RPBE predicts that a lone Ni adatom at a step of Rh(100) whose edge runs along a close-packed row has an energy at the lower step edge relative to the terrace of -0.312 eV.